* H-terminated Ge(100)-(2×1) (one H per dimer atom), etch step (*Ge)2GeH2 + H(g) → (*Ge)GeH3 + *Ge• (H• breaking the Ge-Ge back bond; once the site has reacted with 1 H2), cell area 1.28 nm²: r²SCAN+rVV10 (remark: this method missed its lab check on barriers; for an etchant aimed at that atom, though a free one may go elsewhere; no saddle was found; semilocal DFT tends to lower or remove radicals' barriers) activation energy relative to the start of the reaction path 0.00 eV
* hydroxylated α-cristobalite SiO2(101) (4.9 OH/nm², single silanols), etch step (*O)SiF3 + HF(g) + MeOH(g) → *OH + CH3OH(g) + SiF4(g) (HF breaking the last Si-O back bond, with MeOH as the proton's relay; once the site has reacted with 2 HF), cell area 1.63 nm²: RPBE//r²SCAN+rVV10 (remark: r2SCAN+rVV10 missed its lab check on barriers; the saddle may be that of another motion) E_act (adsorbed reactants → TS) 1.11 eV, transition-state energy minus the sum of the isolated reactant energies 0.79 eV, energy barrier for the back reaction from the adsorbed product complex 1.35 eV, effective activation energy Ea,eff (largest rise from any state to any subsequent state, desorption included) 1.11 eV